* CuInP2S6-type CuAlP2S6 monolayer, paraelectric reference structure, lattice constants of the ferroelectric phase: r²SCAN (remark: not checked against measurements) energy difference from the polar phase 220.62 meV per 10-atom cell